Simulation summary

A Zn atom (bonded to 4 O; 3.47 Å from the defect) at interstitial H (charge +1; as a hydroxyl; nearest metals In at 2.5 Å, In at 2.7 Å, In at 2.7 Å, Zn at 2.7 Å and Ga at 2.7 Å) in a-InGaZnO4 obtained at a quenching rate of 3 K ps⁻¹ was studied in r²SCAN (remark: such values missed their lab check; a learned potential made the glass), where its ⁶⁷Zn C_Q equals 25.1 MHz and its quadrupole asymmetry parameter η equals 0.71.

A Zn atom (bonded to 4 O; 3.30 Å from the defect) at an O vacancy (charge 0; the missing O was bonded to 2 In and 3 Zn; nearest metals Zn at 2.0 Å, In at 2.0 Å, Zn at 2.1 Å, In at 2.2 Å and Zn at 2.5 Å) in amorphous In-Zn oxide (In:Zn = 1:2) was studied in LAK on r²SCAN geometries (remark: such values missed their lab check; a learned potential made the glass; it may ionize in a larger cell), where its ⁶⁷Zn C_Q equals -22.0 MHz.

Within LAK on r²SCAN geometries, a Zn atom (bonded to 4 O; 3.15 Å from the defect) at an O vacancy holding two H (charge +2; as one H on metal and a hydroxyl; the missing O was bonded to 2 In, 1 Ga and 1 Zn; nearest metals Zn at 1.9 Å, In at 2.2 Å, Ga at 2.4 Å, In at 2.6 Å and Zn at 3.2 Å) in a-In–Ga–Zn–O with cation ratio In:Ga:Zn = 2:1:2 (remark: such values missed their lab check; a learned potential made the glass; the sign means little, as η is near 1) is found to have a ⁶⁷Zn C_Q of -21.7 MHz.

A Zn atom (neighbours O at 1.86, 1.91 and 1.97 Å; nearest metal Zn at 2.72 Å; 2.33 Å from the defect) at an O vacancy (charge +2; the missing O was bonded to 1 In, 1 Ga and 2 Zn; nearest metals Zn at 2.0 Å, Zn at 2.3 Å, In at 2.6 Å, Ga at 2.6 Å and In at 3.3 Å) in amorphous In-Ga-Zn oxide (In:Ga:Zn = 3:1:2) was studied in LAK on r²SCAN geometries (remark: such values missed their lab check; a learned potential made the glass), where its ⁶⁷Zn C_Q equals 50.3 MHz and its quadrupole asymmetry parameter η equals 0.52.

Within r²SCAN, a Zn atom (with a share of the trapped electrons; neighbours O at 1.95, 2.12 and 2.29 Å; nearest metal Zn at 2.50 Å; 2.57 Å from the defect) at interstitial H (charge -1; as a hydroxyl; nearest metals Ga at 2.4 Å, Zn at 2.6 Å, Zn at 2.6 Å, In at 2.8 Å and Ga at 2.9 Å) in a-In–Ga–Zn–O with cation ratio In:Ga:Zn = 2:2:1 (remark: such values missed their lab check; a learned potential made the glass; it may ionize in a larger cell; metals trap two of the electrons, and in HSE06 such forms are almost never as stable as charge +1) is found to have a ⁶⁷Zn C_Q of -28.1 MHz and a quadrupole asymmetry parameter η of 0.66.

Within HSE06 on r²SCAN geometries, a Zn atom (bonded to 4 O; 3.43 Å from the defect) at an O vacancy (charge +2; the missing O was bonded to 3 In and 1 Zn; nearest metals In at 2.2 Å, In at 2.6 Å, Zn at 2.7 Å, In at 2.7 Å and In at 3.3 Å) in a-In–Ga–Zn–O with cation ratio In:Ga:Zn = 2:1:1 (remark: such values missed their lab check; a learned potential made the glass; includes a lasting rearrangement of the glass) is found to have a ⁶⁷Zn C_Q of 10.8 MHz.

Within r²SCAN, a Zn atom (bonded to 4 O at 1.91 to 2.05 Å) in a-In–Ga–Zn–O with cation ratio In:Ga:Zn = 1:1:2 (defect-free quenched configuration #6) (remark: such values missed their lab check; a learned potential made the glass) is found to have a ⁶⁷Zn C_Q of -17.1 MHz and a quadrupole asymmetry parameter η of 0.72.

A Zn atom (bonded to 4 O at 1.89 to 2.05 Å) in a-InZnO (In:Zn = 1:1) (defect-free quenched configuration #4) was studied in r²SCAN (remark: such values missed their lab check; a learned potential made the glass), where its ⁶⁷Zn C_Q equals 27.0 MHz and its quadrupole asymmetry parameter η equals 0.52.